Computed values

CuFeAlO4 [P4122]; r2SCAN+U; mean Bader basin volume (Cu) 10.6 Å³; mean Bader basin volume (Fe) 7.5 Å³; mean Bader basin volume (Al) 3.2 Å³; mean Bader basin volume (O) 12.1 Å³
Sr6S5 [C2/m]; r2SCAN+rVV10; mean Bader basin volume (Sr) 21.1 Å³; mean Bader basin volume (S) 36.2 Å³
LiPd2AgH2 [Cmmm]; DFT-r2SCAN; mean Bader basin volume (Li) 3.5 Å³; mean Bader basin volume (Pd) 18.6 Å³; mean Bader basin volume (Ag) 17.8 Å³; mean Bader basin volume (H) 3.8 Å³
SrCu3In3 [Pmmn]; DFT-r2SCAN; mean Bader basin volume (Sr) 19.2 Å³; mean Bader basin volume (Cu) 17.9 Å³; mean Bader basin volume (In) 23.1 Å³